First-principles data

Ag3 Ga1 La3 [C2/m, #12] was studied in r2SCAN meta-GGA, where its N(E_F) equals 0.87 per eV per atom.
Within r2SCAN meta-GGA, In4 O12 Sn3 [P-1, #2] is found to have a conduction-band effective mass at 9° from [1−10] of 0.21 mₑ and a m_e* perpendicular to that axis of 0.20 mₑ.
Cu1 Ni3 Rh2 [Fddd, #70] was studied in r2SCAN meta-GGA, where its partial DOS of Ni 3d states at E_F per eV and Ni atom equals 0.96, its partial DOS of Rh 4d states at E_F per eV and Rh atom equals 0.87 and its partial DOS of Cu 3d states at E_F per eV and Cu atom equals 0.26.
Within r2SCAN meta-GGA, F3 I1 Sn2 [C222_1, #20] is found to have an EFG tensor eigenvalue V_zz for Sn of -16.1 ×10²¹ V/m², a η_Q(Sn) of 0.17, an EFG tensor eigenvalue V_zz for I of 10.3 ×10²¹ V/m², a η_Q(I) of 0.45, an I quadrupolar coupling magnitude of 172 MHz and a frequency of the uppermost I NQR line of 49.8 MHz.
Within HSE06 hybrid DFT, HgTiI3 [P-6c2] is found to have a theoretical electronic band gap of 1.1 eV.
Within r2SCAN+rVV10, Dy1 Pm1 Rb2 Se4 [P2/m, #10] is found to have a density of states effective mass for electrons of 1.1 mₑ, an electron effective density of states (Nc) at 300 K of 2.8e+19 per cm³, an E_CB2 − E_CB1 of 0.02 eV, a m_h of 0.72 mₑ, a density of states effective mass of holes of 1.4 mₑ and an effective density of states in the valence band at 300 K of 4.2e+19 per cm³.
P1 Sc1 Zr1 [P-62m, #189] was studied in r2SCAN meta-GGA, where its mean Sc Bader volume equals 11.2 Å^3, its mean Zr Bader volume equals 19.1 Å^3 and its mean P Bader volume equals 24.4 Å^3.
Ac1 K1 Se4 Sr2 [P2/m, #10] was studied in r2SCAN+rVV10, where its shortest Sr–Se distance equals 3.08 angstrom, its shortest Ac–Se distance equals 3.10 angstrom and its shortest K–Se distance equals 3.19 angstrom.
As1 I2 N1 Zn4 [I-4, #82] was studied in r2SCAN meta-GGA, where its EFG tensor eigenvalue V_zz for Zn equals -15.9 ×10²¹ V/m², its η_Q(Zn) equals 0.32, its Zn quadrupolar coupling magnitude equals 46.8 MHz, its frequency of the uppermost Zn NQR line equals 13.8 MHz, its EFG tensor eigenvalue V_zz for As equals 2.07 ×10²¹ V/m² and its η_Q(As) equals 0.00.
Within r2SCAN meta-GGA, Ga1 Hf2 Ni2 Sb1 [I-42d, #122] is found to have a Hf 5d electron count per atom (filled states) of 3.1, a Hf 5d-band center vs. VBM (occupied states) of -2.23 eV, a Ni 3d electron count per atom (filled states) of 8.8, a Ni 3d-band center vs. VBM (occupied states) of -2.19 eV, a Ga 4s electron count per atom (filled states) of 1.2 and a Ga 4s-band center vs. VBM (occupied states) of -6.46 eV.
Ag1 Mg3 Sc1 [Pnma, #62] was studied in r2SCAN meta-GGA, where its partial DOS of Sc 3d states at E_F per eV and Sc atom equals 1.55 and its partial DOS of Ag 4d states at E_F per eV and Ag atom equals 0.033.
Gd-155 Moessbauer spectrometry of Ag1 Gd3 S7 Si1 [P6_3, #173] was studied in r2SCAN meta-GGA, where its isomer shift δ at the Gd site referred to a source embedded in SmPd3 equals 0.62 mm/s, its e²qQ for Gd equals -4.25 mm/s, its EFG tensor eigenvalue V_zz for Gd equals -9.66 ×10²¹ V/m² and its η_Q(Gd) equals 0.61.
Rh3 Y2 Zn1 [R-3m, #166] was studied in r2SCAN meta-GGA, where its Zn quadrupolar coupling magnitude equals 17.1 MHz and its frequency of the uppermost Zn NQR line equals 5.13 MHz.
Am1 O1 P1 Zn1 [R-3m, #166] was studied in r2SCAN meta-GGA, where its mean Am Bader volume equals 18.9 Å^3, its mean Zn Bader volume equals 13.3 Å^3, its mean P Bader volume equals 23.5 Å^3 and its mean O Bader volume equals 13.4 Å^3.
La3Al5O12 garnet was studied in r2SCAN meta-GGA, where its average La Bader charge equals 2.15 e, its average Al Bader charge equals 2.57 e and its average O Bader charge equals -1.61 e.
Within r2SCAN+rVV10, C16H19NO [P-1, #2] is found to have a C 2p electron count per atom (filled states) of 2.9, a C 2p-band center vs. VBM (occupied states) of -4.91 eV, a H 1s electron count per atom (filled states) of 0.7, a H 1s-band center vs. VBM (occupied states) of -5.49 eV, an O 2p electron count per atom (filled states) of 4.7 and an O 2p-band center vs. VBM (occupied states) of -3.29 eV.
Cl6 Rb2 Sn1 [Fm-3m, #225] was studied in r2SCAN+rVV10, where its C11 equals 27.2 GPa, its C12 equals 13.7 GPa and its C44 equals 12.9 GPa.
Br3 Cu1 Rb2 [Pnma, #62] was studied in r2SCAN+rVV10 shifted to the HSE06 gap, where its refractive index in the long-wavelength limit equals 1.74, its ε_∞ equals 3.03, its refractive index n (λ = 589 nm) equals 1.78, its birefringence in the long-wavelength limit equals 0.028, its double refraction for 589 nm light equals 0.038 and its Abbe coefficient equals 30.
Within HSE06 hybrid DFT, Ni4 O8 Sr1 [R-3m, #166] is found to have a theoretical electronic band gap of 1.7 eV.
Within r2SCAN+U+rVV10, Cs2CaCrI6 [C2/m] is found to have an electron effective mass m_e* along the b direction of 1.1 mₑ and an electron effective mass along the a axis of 17 mₑ.
Mo1 Ti1 V4 [F-43m, #216] was studied in r2SCAN meta-GGA, where its N(E_F) equals 1.86 per eV per atom.
Within r2SCAN meta-GGA, Y2ScMgO [P4/mmm] is found to have an Y 4d electron count per atom (filled states) of 2.3, a band center ε_4d − E_F of occupied Y states of -1.39 eV, a Sc 3d electron count per atom (filled states) of 1.8, a band center ε_3d − E_F of occupied Sc states of -1.45 eV, an O 2p electron count per atom (filled states) of 4.9 and a band center ε_2p − E_F of occupied O states of -6.32 eV.
Within r2SCAN meta-GGA, Al1 Hf2 Si3 [Amm2, #38] is found to have an unscreened Drude ħω_p of 3.74 eV, a smallest eigenvalue of the unscreened plasma frequency tensor of 2.81 eV, a lowest bulk plasmon energy of 18.49 eV, an opaque-surface solar absorptance α_sol of 46 %, a T_lum (film thickness 10 nm) of 21 % and a hyperbolic bandwidth of 0.00 eV.
Hf2 Sb3 Te1 [Cm, #8] was studied in r2SCAN+rVV10, where its worst-axis ρ_0λ equals 36.9 ×10⁻¹⁶ Ω m².
Within r2SCAN+rVV10, Cd2 Hg1 Se3 [Cc, #9] is found to have a density of states effective mass for electrons of 0.051 mₑ, an electron effective density of states (Nc) at 300 K of 2.9e+17 per cm³, an E_CB2 − E_CB1 of 1.67 eV, a m_h of 0.72 mₑ, a density of states effective mass of holes of 1.8 mₑ and an effective density of states in the valence band at 300 K of 6e+19 per cm³.
Ce1 I1 N1 [P4/nmm, #129] was studied in r2SCAN+rVV10, where its density of states effective mass for electrons equals 19 mₑ, its electron effective density of states (Nc) at 300 K equals 2.2e+21 per cm³, its E_CB2 − E_CB1 equals 0.00 eV, its m_h equals 0.96 mₑ, its density of states effective mass of holes equals 1.7 mₑ and its effective density of states in the valence band at 300 K equals 5.4e+19 per cm³.
BaLaAuSeS2 [Cmcm] was studied in r2SCAN+rVV10, where its mean Ba Bader volume equals 26.9 Å^3, its mean La Bader volume equals 20.7 Å^3, its mean Au Bader volume equals 23.2 Å^3, its mean Se Bader volume equals 29.5 Å^3 and its mean S Bader volume equals 30.5 Å^3.
Ge1 La2 Rh1 [Amm2, #38] was studied in r2SCAN meta-GGA, where its CIELAB lightness L* equals 77, its a* equals -2, its b* value equals 4 and its chroma C* equals 4.
Hf2PtP [P21/m] was studied in r2SCAN meta-GGA, where its elastic shear modulus equals 86.8 GPa, its Young's modulus E equals 224 GPa, its Poisson's ratio ν equals 0.29, its mass density equals 13.6 g/cm³, its B equals 179 GPa and its universal elastic anisotropy (A_U) equals 0.53.
Within r2SCAN+rVV10, Br8 Cd1 Pb1 Sn2 [P2/m, #10] is found to have a theoretical spin-orbit-corrected direct band-gap energy of 2.26 eV.
Within r2SCAN meta-GGA, Ba2 Be1 H6 [P-3m1, #164] is found to have a shortest Be–H distance of 1.68 angstrom and a shortest Ba–H distance of 2.68 angstrom.
Within r2SCAN meta-GGA, Er1 Ge2 Ru2 [I4/mmm, #139] is found to have an Er 5d electron count per atom (filled states) of 1.9, a band center ε_5d − E_F of occupied Er states of -2.74 eV, a Ru 4d electron count per atom (filled states) of 7.5, a band center ε_4d − E_F of occupied Ru states of -2.27 eV, a Ge 4s electron count per atom (filled states) of 1.3 and a band center ε_4s − E_F of occupied Ge states of -9.39 eV.